substrate-free HfO2 film with a thickness of 8 cation layers, cut parallel to the (110) plane of the polar Pca21 crystal, polar axis c, with 1 HF taken up on each face per 36 Å² cell by r²SCAN+rVV10 (remark: not checked against measurements) => surface stress component parallel to the 5.04 Å lattice vector (positive = tensile) -1.93 N/m, τ_⊥ (surface stress normal to the 5.04 Å cell edge, tension positive) 0.78 N/m, magnitude of the surface shear stress along the 5.04 Å cell edge 0.01 N/m
GaN (gallium(III) nitride) (No. 216), shear displacement of 1/2[1-10] across the (111) slip plane, in the glide set by HSE06 on r²SCAN geometries (remark: not checked against measurements; the cell has little or no gap) => unstable SFE with out-of-plane relaxation only 7119 mJ/m²
amorphous InGaZnO4 quenched at 270 K/ps, Zn atom (with a share of the trapped electrons; neighbours O at 1.99, 2.12 and 2.15 Å; nearest metal Zn at 2.50 Å; 1.81 Å from the defect) at an O vacancy holding one H (charge -1; as H on metal; the missing O was bonded to 1 In, 1 Ga and 2 Zn; nearest metals Zn at 1.7 Å, Zn at 1.8 Å, Ga at 1.8 Å, In at 2.6 Å and Zn at 3.3 Å) by r²SCAN (remark: not checked against measurements; a learned potential made the glass; it may ionize in a larger cell; metals trap two of the electrons, and in HSE06 such forms are almost never as stable as charge +1; without the cell's charged background, about 0.2 eV higher per unit of positive charge; with the core hole its sign may differ) => initial-state ΔBE(Zn 1s) vs. the Zn mean in the defect-free film 0.65 eV, initial-state contribution to the Zn 1s binding energy shift, referenced to the same atom with no defect present 0.31 eV
bare TiSi2 (C54) (001), reaction SiMe2(NMe2)2 → C6H17N2Si* + H* (by C-H scission; SiMe2(NMe2)2 = bis(dimethylamino)dimethylsilane), 1.57 nm² cell, gas at 10 Pa by transition-state theory on rev-vdW-DF2//r²SCAN+rVV10 (remark: this method missed its lab check on sticking probabilities; other bonds change too; the slab has a lower form) => common logarithm of the rate coefficient for the reverse process (per second) at 250 °C 9.7
gaseous InClI, name: chloroiodoindium by binary-encounter-Bethe (BEB) theory on Hartree-Fock orbitals with an ωB97M-V threshold (remark: not checked against measurements) => total electron ionization cross section at 70 eV 12.1 Å², total electron ionization cross section at 100 eV 11.4 Å², total electron ionization cross section at 200 eV 8.75 Å², total electron ionization cross section at 500 eV 5.09 Å², total electron ionization cross section at 1000 eV 3.09 Å²
dication [Ti(NH2O)(OH)(H2O)4]²⁺ in water, pentagonal bipyramidal, singlet, ligand bound by 1 O on N and 1 amine N; ligand, in any protonation state: hydroxylamine by B3LYP-D4/C-PCM with 12 explicit outer waters => mean bond length from Ti to the ligand's O on N 1.905 Å, average bond distance between Ti and the amine N of the ligand 2.064 Å, mean bond length ⟨Ti–OH⟩ 1.764 Å, average titanium–water bond length 2.143 Å, number of solute–outer water hydrogen bonds with the solute as donor 9, number of H-bonds accepted from outer-shell waters 2
3C-SiC (F-43m), I on C's site, charge +3, no free-carrier scattering, 1e20 defects/cm³ by PBEsol (partly with r²SCAN force constants) + T-matrix and Boltzmann transport (remark: the same calculation in r2SCAN missed its lab check on dopants that give free carriers; from a small supercell, whose images affect the defect strongly) => mean rate of pure mass-difference scattering of phonons by defects at 2 THz 1.8 ns⁻¹, mean rate of pure mass-difference scattering of phonons by defects at 3 THz 16 ns⁻¹, mean rate of pure mass-difference scattering of phonons by defects at 4 THz 170 ns⁻¹, mean rate of pure mass-difference scattering of phonons by defects at 6 THz 190 ns⁻¹, mean rate of pure mass-difference scattering of phonons by defects at 8 THz 74 ns⁻¹, mean rate of pure mass-difference scattering of phonons by defects at 12 THz 88 ns⁻¹
initially bare InP(110), after adsorbing 20.4 F per nm², 1.47 nm² cell by r²SCAN+rVV10 (remark: a rebuilt layer, which a real surface needn't reach; from a provisional projection) => back-bond strength as mean ICOHP before modification, In–P bonds that stay intact at surface In bonding to 2 added F -4.58 eV, ⟨ICOHP⟩ of intact In–P backbonds, after modification, surface In with 2 added F -4.47 eV
CH3CH2C(ads) → CH3CHC(ads) + H(ads) on the Ir(111) surface by harmonic transition-state theory on RPBE//rev-vdW-DF2 => log10(k_1/s⁻¹), forward step, T = 200 °C 3.7, log10(k_1/s⁻¹), forward step, T = 300 °C 5.3, log10(k_1/s⁻¹), forward step, T = 400 °C 6.4, log10 of the backward rate constant in site⁻¹ s⁻¹ at 300 °C and unit coverages 6.8
LaCoAl4 (No. 51), r2SCAN structure, axes b < c < a by HSE => Sharvin conductance per unit area through the (111) plane 0.0918 ×10¹⁵ S/m²
insertion reaction TaI5 + SiCl2 → Ta(SiCl2I)I4 in the gas phase by ωB97X-D3(BJ) (remark: the bond is only partly broken in the product) => Hirshfeld atomic charge q(Ta) in the product 0.24 e, Hirshfeld atomic charge q(Si) in the product 0.16 e
CH3CHNCH3* → CH3CNCH3* + H* on Al/Ni-terminated NiAl(110) by harmonic transition-state theory on r²SCAN+rVV10//rev-vdW-DF2 (remark: the same calculation in rev-vdW-DF2 missed its lab check on barriers) => log10(k_1/s⁻¹), forward step, T = 200 °C 9.3, log10(k_1/s⁻¹), forward step, T = 300 °C 9.6, log10(k_1/s⁻¹), forward step, T = 400 °C 9.8, log10 of the backward rate constant in site⁻¹ s⁻¹ at 300 °C and unit coverages 6.7, log10 of the probability of reaction per surface impingement from the gas at 300 °C 0.0
diamond cubic silicon, interstitial Hf atom, in its lowest form at each charge by DD-r²SCAN (remark: the spin is unsure) => charge-state +1 relaxation volume, Fermi level pinned to the valence band edge 14.0 Å^3, relaxation volume in charge state +1 with the Fermi level at the conduction band minimum 11.3 Å^3, rate of change of the formation energy with equibiaxial tensile strain in (001), charge +1, Fermi level at the top of the valence band -109 meV/%, formation energy change per unit tensile strain under [110] uniaxial stress, q = +1, E_F at the valence band maximum -51 meV/%
molybdenum (110) surface, bare before adsorption, with 7.2 × 10¹⁴ F atoms/cm² adsorbed, removal of one surface atom as MoF6(g), 0.84 nm² cell by r²SCAN+rVV10 (remark: not checked against measurements; an upper bound) => energy required for removal at the least strongly held site found, any ligands being taken from the surface 9.49 eV
the gas-phase dissociation Mo(O)Me⁺ → MoMe⁺ + O by ωB97M-V//ωB97X-D3(BJ) (remark: not checked against measurements; unsure, as CCSD(T) disagrees) => energy change on dissociation at 0 K 5.62 eV
gas-phase ion-pair formation e⁻ + Ge(allyl)Cl3 → GeCl3⁻ + allyl⁺ + e⁻ by ωB97M-V//ωB97X-D3(BJ) (remark: not checked against measurements) => thermochemical threshold at 0 K 6.80 eV
the aqueous reaction Si(OH)(NH2)3 + H2O → NH3 + Si(OH)2(NH2)2, undissociated molecules at 1 mol/L in pure water, no explicit solvent by ωB97M-V/SMD//B3LYP-D4 (remark: checked against only a few measurements) => Gibbs free energy of reaction at 25 °C -50.6 kJ/mol, electronic energy change of the reaction -40.5 kJ/mol
an isolated pair of neutral Si and Sc atoms, lowest electronic state found, classical scattering by the repulsive part of the potential, by centre-of-mass energy by scalar-relativistic MP2 (remark: not checked against measurements) => momentum-transfer cross section at 100 eV 3.25 Å², momentum-transfer cross section at 300 eV 1.85 Å², momentum-transfer cross section at 1000 eV 0.799 Å², momentum-transfer cross section at 3000 eV 0.352 Å²
gas-phase dissociative ionization e⁻ + InH(NMe3) → InH⁺ + NMe3 + 2 e⁻ by B2GP-PLYP-D3(BJ)//ωB97X-D3(BJ) (remark: not checked against measurements) => thermochemical threshold at 0 K 8.55 eV
zincblende SiGe, Ni replacing Si, an ordered alloy, net spin 1 μB at charge -1 and 2 μB at charge -2 by r²SCAN (remark: the spin is unsure; other motions may carry the capture; the carrier changes its orbital on the way; such barriers missed their lab check, and real ones can be far lower) => ΔE_b for h⁺ capture (Marcus), initial charge state -2 1.11 eV
gas-phase reaction MoF2(OH)3 → MoF(OH)3 + F by PBE0-D3(BJ) => Mo-F bond length to the leaving ligand in the reactant 1.917 Å, total Wiberg-Mayer bond order to the leaving ligand 0.60, inverse compliance constant of the breaking bond 314 N/m, Bader fragment charge of the leaving ligand before dissociation -0.69 e, vertical electronic dissociation energy (unrelaxed fragments) 494 kJ/mol
amorphous SiO2 with 4.1 OH per nm², band of the O-H stretch of weakly hydrogen-bonded OH bonded to Si (one mode per cell) at the reacting site after the step O-H* + Si(nPr)Cl3 → O-Si(nPr)Cl2* + HCl, 1.5 nm² cell by rev-vdW-DF2 (remark: not checked against measurements; one small patch, and a learned potential made the glass; the product may have lower forms) => integrated IR absorption intensity per cell, polarised along the surface normal 15 km/mol
CaF2 (Fm-3m), Mg on Ca's site by HSE (remark: this charge state isn't settled) => distance between Mg and its nearest neighbor F in the +1 charge state 2.04 Å, magnesium displacement from the lattice site in the +1 charge state 0.34 Å, distance between Mg and its nearest neighbor F in the 0 charge state 2.09 Å, magnesium displacement from the lattice site in the 0 charge state 0.04 Å, distance between Mg and its nearest neighbor F in the -2 charge state 2.11 Å, magnesium displacement from the lattice site in the -2 charge state 0.48 Å
K2SnBi (No. 57), axes c < a < b by r²SCAN (remark: without dispersion, so weakly bound layers or chains may lie too far apart) => a 6.828 Å, cell length b 13.455 Å, c 6.531 Å
amorphous multicomponent oxide with In, Ga and Zn cations in a mole ratio of 2:1:1, In atom (bonded to 5 O; to 6 O without the defect; 3.33 Å from the defect) at an O vacancy holding one H (charge +1; as H on metal; the missing O was bonded to 3 In and 1 Ga; nearest metals In at 2.0 Å, Ga at 2.0 Å, In at 2.7 Å, In at 3.3 Å and Ga at 3.6 Å) by LAK on r²SCAN geometries (remark: such values missed their lab check, which had only other elements; a learned potential made the glass) => ¹¹⁵In quadrupolar coupling constant C_Q -310 MHz
Si40O70 model of amorphous SiOₓ with x = 1.75, reaction Si-O + HF → Si-F + H-O of one molecule with one Si-O bond, at one 1.63 Å bond picked for a low product, with the attacked Si bonded to 4 O, and the leaving O to 2 Si at an angle of 139° to the bond, with the molecule beside it, before it reacts by r²SCAN+rVV10 (remark: the glass is a bond-switching model) => net atomic charge on the attacked Si (Bader) 3.26 e, Bader charge on the leaving O atom -1.63 e, Bader charge of the molecule-derived F -0.80 e, net Bader charge on the transferring H 0.76 e
insertion reaction BCl3 + SiF2 → BCl2SiClF2 in the gas phase by transition-state theory with Eckart tunneling on PW6B95-D3(BJ)//ωB97X-D3(BJ) (remark: the same calculation in ωB97M-V missed its lab check on rates; may be far slower at low pressure) => log10 of the bimolecular rate constant in cm³/(molecule·s) at 100 °C (high-pressure limit) -15.7, log10 of the bimolecular rate constant in cm³/(molecule·s) at 200 °C (high-pressure limit) -15.3, log10 of the bimolecular rate constant in cm³/(molecule·s) at 300 °C (high-pressure limit) -15.0, log10 of the bimolecular rate constant in cm³/(molecule·s) at 400 °C (high-pressure limit) -14.8
[Cu(H2O)4]⁺(aq) + N2H4(aq) ⇌ [Cu(N2H4)(H2O)2]⁺(aq) + 2 H2O, ligand, in any protonation state: hydrazine by DLPNO-CCSD(T)/CBS//B3LYP-D4 plus ωB97M-V/SMD solvation with no outer waters (remark: the same calculation in ωB97M-V/SMD missed its lab check; the method's mean absolute error on like measurements is 9.5 log units) => lg K for complex formation at 25 °C 9.8
gaseous BMe2(AsH3), name: (arsine)dimethylboron by ωB97X-D3(BJ) (remark: the neutral has a lower form) => net atomic charge of boron in the Hirshfeld scheme -0.01 e, Hirshfeld charge on each CH3 ligand -0.11 e, Hirshfeld charge on the arsine ligand 0.23 e, integrated spin density on the B atom (Hirshfeld partitioning) 0.44, Hirshfeld spin population on each methyl ligand 0.08, Hirshfeld spin population on the arsine ligand 0.39
A-type lanthanum(III) oxide, Si replacing La, charge -1, atom: O with 1 Si at 1.73 Å and 3 La at 2.51 to 2.75 Å, 1.7 Å from the defect by PBEsol ΔSCF on r²SCAN geometries (remark: such values missed their lab check) => ΔE_B(O 1s) relative to the same site in the perfect lattice 0.51 eV, ΔE_B(O 1s) relative to the perfect-crystal O site average 0.64 eV
an intermediate of the gas-phase ligand exchange MoOCl4 + AlI3 → MoOCl3I + AlClI2, singlet, with both the old and the new bonds by PBE0-D3(BJ)//ωB97X-D3(BJ) (remark: not checked against measurements) => enthalpy minus the summed enthalpies of the isolated reactants, all at 298 K -74.1 kJ/mol
the gas-phase dissociative ionization e⁻ + CHFBr2 → CFBr2 + H⁺ + 2 e⁻ by ωB97M-V//ωB97X-D3(BJ) => thermochemical threshold at 0 K 17.57 eV